Relaxed structures from a DFT study of the step SiCl4 → SiCl3* + Cl* on bare Mo(110)

They can include metastable forms, forms that only their symmetry keeps from distorting, and reference structures, such as a clean host or a free molecule. Many lattices were held, and may come from another functional. Learned potentials proposed many of the starting structures, and made any amorphous part.

A slab (4 Cl, 64 Mo and 1 Si atoms), relaxed in r2SCAN+rVV10 with the first 32 atoms held:
69
Lattice="10.8912 0 0 -3.6304 10.2683 0 0 0 21" pbc="T T F"
Mo 0.908 1.284 4.75
Mo 3.63 1.284 4.75
Mo 6.353 1.284 4.75
Mo 9.076 1.284 4.75
Mo 0 3.851 4.75
Mo 2.723 3.851 4.75
Mo 5.446 3.851 4.75
Mo 8.168 3.851 4.75
Mo -0.908 6.418 4.75
Mo 1.815 6.418 4.75
Mo 4.538 6.418 4.75
Mo 7.261 6.418 4.75
Mo -1.815 8.985 4.75
Mo 0.908 8.985 4.75
Mo 3.63 8.985 4.75
Mo 6.353 8.985 4.75
Mo 0 0 6.973
Mo 2.723 0 6.973
Mo 5.446 0 6.973
Mo 8.168 0 6.973
Mo -0.908 2.567 6.973
Mo 1.815 2.567 6.973
Mo 4.538 2.567 6.973
Mo 7.261 2.567 6.973
Mo -1.815 5.134 6.973
Mo 0.908 5.134 6.973
Mo 3.63 5.134 6.973
Mo 6.353 5.134 6.973
Mo -2.723 7.701 6.973
Mo 0 7.701 6.973
Mo 2.723 7.701 6.973
Mo 5.446 7.701 6.973
Mo 2.697 3.819 9.145
Mo 0.904 1.279 9.205
Mo 3.644 1.276 9.218
Mo 6.344 1.29 9.213
Mo 9.072 1.287 9.208
Mo 5.452 3.848 9.217
Mo -0.007 3.854 9.202
Mo 8.171 3.866 9.195
Mo -0.902 6.417 9.207
Mo 1.814 6.415 9.2
Mo 4.552 6.432 9.191
Mo 7.258 6.425 9.211
Mo -1.813 8.982 9.213
Mo 0.919 8.957 9.193
Mo 3.623 8.978 9.216
Mo 6.366 8.991 9.192
Mo 0.015 0.009 11.331
Mo 1.809 2.557 11.307
Mo 7.284 2.551 11.348
Mo 9.97 2.579 11.33
Mo -1.789 5.14 11.32
Mo 0.901 5.135 11.341
Mo 3.591 5.098 11.271
Mo -2.715 7.719 11.317
Mo 0.031 7.706 11.325
Mo -0.911 10.267 11.317
Mo 4.615 10.267 11.289
Mo 4.462 2.608 11.372
Mo 6.401 5.152 11.404
Mo 5.464 7.694 11.351
Mo 2.71 7.781 11.414
Mo 1.845 10.259 11.368
Cl 5.8 1.694 13.271
Si 4.247 5.459 13.547
Cl 4.198 7.812 13.64
Cl 6.36 5.255 14.043
Cl 3.408 5.048 15.385

A slab (4 Cl, 64 Mo and 1 Si atoms), relaxed in rev-vdW-DF2 with the first 32 atoms held:
69
Lattice="10.8912 0 0 -3.6304 10.2683 0 0 0 21" pbc="T T F"
Mo 0.908 1.284 4.75
Mo 3.63 1.284 4.75
Mo 6.353 1.284 4.75
Mo 9.076 1.284 4.75
Mo 0 3.851 4.75
Mo 2.723 3.851 4.75
Mo 5.446 3.851 4.75
Mo 8.168 3.851 4.75
Mo -0.908 6.418 4.75
Mo 1.815 6.418 4.75
Mo 4.538 6.418 4.75
Mo 7.261 6.418 4.75
Mo -1.815 8.985 4.75
Mo 0.908 8.985 4.75
Mo 3.63 8.985 4.75
Mo 6.353 8.985 4.75
Mo 0 0 6.973
Mo 2.723 0 6.973
Mo 5.446 0 6.973
Mo 8.168 0 6.973
Mo -0.908 2.567 6.973
Mo 1.815 2.567 6.973
Mo 4.538 2.567 6.973
Mo 7.261 2.567 6.973
Mo -1.815 5.134 6.973
Mo 0.908 5.134 6.973
Mo 3.63 5.134 6.973
Mo 6.353 5.134 6.973
Mo -2.723 7.701 6.973
Mo 0 7.701 6.973
Mo 2.723 7.701 6.973
Mo 5.446 7.701 6.973
Mo 0.911 1.287 9.204
Mo 3.641 1.26 9.193
Mo 6.354 1.285 9.207
Mo 9.083 1.305 9.178
Mo 2.715 3.823 9.184
Mo 0 3.851 9.2
Mo 5.451 3.855 9.222
Mo 8.159 3.868 9.198
Mo -0.91 6.409 9.201
Mo 1.791 6.417 9.163
Mo 4.556 6.438 9.182
Mo 7.264 6.422 9.183
Mo -1.819 8.977 9.201
Mo 0.903 8.953 9.165
Mo 3.626 8.985 9.207
Mo 6.351 9 9.209
Mo 0.016 0.027 11.32
Mo 7.317 2.494 11.329
Mo 1.831 2.579 11.346
Mo 9.971 2.562 11.321
Mo -1.816 5.141 11.308
Mo 0.893 5.133 11.342
Mo 3.541 5.211 11.265
Mo 5.538 7.646 11.333
Mo -2.715 7.711 11.315
Mo 0.034 7.7 11.312
Mo -0.915 10.26 11.309
Mo 1.765 10.263 11.322
Mo 4.469 2.558 11.416
Mo 6.34 5.156 11.426
Mo 2.687 7.76 11.381
Mo 4.585 10.235 11.352
Cl 5.901 1.529 13.243
Cl 4.243 8.529 13.274
Si 4.043 4.2 13.377
Cl 6.182 4.846 13.961
Cl 3.308 3.725 15.26

A slab (4 Cl, 64 Mo and 1 Si atoms), relaxed in PBEsol with the first 32 atoms held:
69
Lattice="10.8912 0 0 -3.6304 10.2683 0 0 0 21" pbc="T T F"
Mo 0.908 1.284 4.75
Mo 3.63 1.284 4.75
Mo 6.353 1.284 4.75
Mo 9.076 1.284 4.75
Mo 0 3.851 4.75
Mo 2.723 3.851 4.75
Mo 5.446 3.851 4.75
Mo 8.168 3.851 4.75
Mo -0.908 6.418 4.75
Mo 1.815 6.418 4.75
Mo 4.538 6.418 4.75
Mo 7.261 6.418 4.75
Mo -1.815 8.985 4.75
Mo 0.908 8.985 4.75
Mo 3.63 8.985 4.75
Mo 6.353 8.985 4.75
Mo 0 0 6.973
Mo 2.723 0 6.973
Mo 5.446 0 6.973
Mo 8.168 0 6.973
Mo -0.908 2.567 6.973
Mo 1.815 2.567 6.973
Mo 4.538 2.567 6.973
Mo 7.261 2.567 6.973
Mo -1.815 5.134 6.973
Mo 0.908 5.134 6.973
Mo 3.63 5.134 6.973
Mo 6.353 5.134 6.973
Mo -2.723 7.701 6.973
Mo 0 7.701 6.973
Mo 2.723 7.701 6.973
Mo 5.446 7.701 6.973
Mo 2.696 3.819 9.118
Mo 0.906 1.28 9.176
Mo 3.645 1.274 9.19
Mo 6.345 1.288 9.183
Mo 9.073 1.29 9.179
Mo 5.452 3.849 9.189
Mo -0.007 3.854 9.173
Mo 8.171 3.869 9.166
Mo -0.902 6.418 9.178
Mo 1.814 6.414 9.169
Mo 4.553 6.431 9.162
Mo 7.259 6.427 9.181
Mo -1.812 8.982 9.185
Mo 0.919 8.955 9.164
Mo 3.625 8.978 9.186
Mo 6.369 8.993 9.162
Mo 3.584 5.104 11.215
Mo 4.618 10.264 11.234
Mo 0.014 0.009 11.271
Mo 7.281 2.545 11.289
Mo 1.806 2.557 11.251
Mo 4.457 2.611 11.311
Mo 9.971 2.575 11.269
Mo -1.79 5.141 11.261
Mo 0.897 5.131 11.277
Mo 6.403 5.158 11.349
Mo -2.714 7.719 11.259
Mo 0.031 7.708 11.265
Mo 5.47 7.69 11.292
Mo -0.91 10.264 11.256
Mo 1.855 10.26 11.308
Mo 2.716 7.783 11.353
Cl 5.79 1.696 13.162
Si 4.269 5.437 13.479
Cl 4.192 7.843 13.496
Cl 6.407 5.269 13.929
Cl 3.503 5.093 15.372
